Computed values

Within r2SCAN+U, monoclinic Pu2TlCs3Cl9 (C2/m) is found to have a site moments (Pu) of 5.07 μB.
orthorhombic BiAg2F6 (Pmn2_1) was studied in DFT (r2SCAN), where its site moments (Ag) equals 0.32 μB.
rhombohedral Ni15Mg2Y2 (R-3m) was studied in DFT (r2SCAN), where its site moments (Y) equals -0.08 μB.
Within r2SCAN+rVV10, TlPuSiS4 (P-1) is found to have a site moments (Pu) of 4.76 μB.
Within DFT (r2SCAN), PdTa4S8 (P63/mmc) is found to have a site moments (Pd) of 0.45 μB.
triclinic SnNpLi2Br8 (P-1) was studied in r2SCAN+U, where its site moments (Np) equals 2.99 μB.
Within DFT (r2SCAN), MgPaPuO6 (P-31c) is found to have a site moments (Pu) of 2.72 μB.
monoclinic Pu2AcRb3S6 (C2/m) was studied in r2SCAN+rVV10, where its site moments (Pu) equals 4.76 μB.
Within DFT (r2SCAN), tetragonal Ni14FeMo (P4/mmm) is found to have a site moments (Mo) of 0.06 μB and a site moments (Fe) of 3.27 μB.
cubic BiNi4Sc (F-43m) was studied in DFT (r2SCAN), where its site moments (Sc) equals -0.07 μB and its site moments (Ni) equals 0.31 μB.
Within DFT (r2SCAN), tetragonal PtRh3Ca2As4 (P-4m2) is found to have a site moments (Pt) of 0.15 μB.
triclinic UNi2K2Se4 (P-1) was studied in DFT (r2SCAN), where its site moments (Ni) equals 0.96 μB and its site moments (U) equals -2.09 μB.
tetragonal Ni8Co (I4/mmm) was studied in DFT (r2SCAN), where its site moments (Co) equals 2.08 μB.
rhombohedral bismuth iron chromium oxide (R3) was studied in r2SCAN+U, where its site moments (Fe) equals 3.93 μB and its site moments (Cr) equals -2.34 μB.
Within r2SCAN+U, orthorhombic perovskite USrO3 is found to have a site moments (U) of 1.66 μB.
Within DFT (r2SCAN), HfCoRh2 (P4/mmm) is found to have a site moments (Hf) of -0.10 μB, a site moments (Co) of 2.09 μB and a site moments (Rh) of 0.32 μB.